Calculated properties

Formula & Case & Method & Remark & log10 of the rate coefficient for crossing the barrier, in s⁻¹, at 400 °C & log10 of the rate coefficient for crossing the barrier, in s⁻¹, at 600 °C & log10 of the rate coefficient for crossing the barrier, in s⁻¹, at 800 °C & log10 of the rate coefficient for crossing the barrier, in s⁻¹, at 1000 °C \\
\hline
Si(001)-(2×1):H surface, apart from the reacting sites & reaction SiH3* + H* → SiH2* + H2(g) (elimination from an adsorbed fragment; the group's H leaves with the other site's H) at the two atoms of one dimer (Si-SiH3 and Si-H), lateral cell area of 2.36 nm² & transition-state theory on rev-vdW-DF2//r2SCAN+rVV10 & not checked against measurements & -4.5 & 0.0 & 2.7 & 4.7 \\